Simulation summary

formula  functional  remark  result
c-BN (001) contacted by Au5Sn  r2SCAN  -  interfacial energy 4.48 J/m^2
Ga0.7La0.3O1.5 on top of gallium nitride  r2SCAN with hybrid band edges  a learned potential made the glass; this method failed a lab check: barrier for electrons  electron tunneling barrier 0.978 eV
scandium aluminate (001) grown on rhombohedral germanium telluride (11-20)  r2SCAN+rVV10 with HSE06 band edges  -  ΔEv (ScAlO3 relative to GeTe) -3.49 eV; ΔEc (ScAlO3 relative to GeTe) 2.35 eV
thulium oxysulfide (0001)/tin dioxide (100)  r2SCAN+rVV10  -  W_sep 1.77 J/m^2; minimum interfacial distance 2.05 angstrom; dipole potential step across the interface -2.14 eV
hexagonal silicon nitride (11-20)/BaAl2Te4 (100)  r2SCAN+rVV10  -  W_sep 1.40 J/m^2; minimum interfacial distance 1.82 angstrom; dipole potential step across the interface 1.85 eV
P-42m AgIn5Se8(001) on Fd-3m ZnRh2O4(100)  r2SCAN+rVV10 with HSE06 band edges  -  ΔEv (AgIn5Se8 relative to ZnRh2O4) 0.83 eV; ΔEc (AgIn5Se8 relative to ZnRh2O4) -0.93 eV
TmAu (110)/lanthanum oxyorthosilicate (100)  r2SCAN+rVV10  -  minimum interfacial distance 2.28 angstrom; dipole potential step across the interface 2.18 eV
Hg0.125Zn0.6875Cd0.1875S0.3125Se0.6875/germanium heterojunction on a (110) Ge substrate  HSE06 + SOC  -  ΔEv (Hg0.125Zn0.6875Cd0.1875S0.3125Se0.6875 relative to Ge) -1.465 eV; calculated bandgap of Hg0.125Zn0.6875Cd0.1875S0.3125Se0.6875 1.823 eV; calculated bandgap of Ge 0.716 eV